Calculated properties

wurtzite Al$_{0.67}$Sc$_{0.33}$N(0001) capacitor with short-circuited Pt(111) electrodes, 8 cation planes thick, ordered alloy with zigzag chains of the rarer cation, fcc Pt strained to fit the film, single domain, with 1/3 O added for each outermost cation at its top interface, polarized away from the top interface, at the interface that the polarization points toward
functional: r2SCAN+rVV10
remark: not checked against measurements; an interface reacted
number of contacts from film Al to electrode Pt, normalized by interface area: 7.2 per nm²
shortest Al(film)–Pt(electrode) distance: 2.52 Å
mean contact distance between the film's aluminum and the electrode's platinum atoms: 2.53 Å
number of contacts from film Sc to electrode Pt, normalized by interface area: 14.5 per nm²
shortest Sc(film)–Pt(electrode) distance: 2.68 Å
mean contact distance between the film's scandium and the electrode's platinum atoms: 3.12 Å